At the HSE06 on r2SCAN geometries level, an In atom (neighbours O at 2.11, 2.12, 2.20 and 2.24 Å; H at 1.78 Å; nearest metal Zn at 3.01 Å; 1.78 Å from the defect) at an O vacancy holding one H (charge -1; as H on metal; the missing O was bonded to 2 In and 1 Zn; nearest metals In at 2.0 Å, In at 2.1 Å, Zn at 2.4 Å, Ga at 2.8 Å and Ga at 2.9 Å) in amorphous InGaZnO4 (remark: such values missed their lab check, which had only other elements; a learned potential made the glass; metals trap two of the electrons, and in HSE06 such forms are almost never as stable as charge +1) shows a ¹¹⁵In quadrupolar coupling constant C_Q of 318 MHz and a quadrupolar asymmetry parameter ηQ of 0.31.